Simulation summary

Within r2SCAN+rVV10, a Pca2_1 Hf0.5Zr0.5O2 (011) slab in vacuum (8 cation layers) (P_s along c, interleaved Hf and Zr atomic layers, double-sided HCl adsorption, 3 per side per 37 Å² cell) (remark: not checked against measurements; it may have no barrier to the lower form; only metastable) is found to have an interlayer relaxation between cation layers 7 and 8 relative to the bulk (numbered from the positive polar surface) of 5.5 %.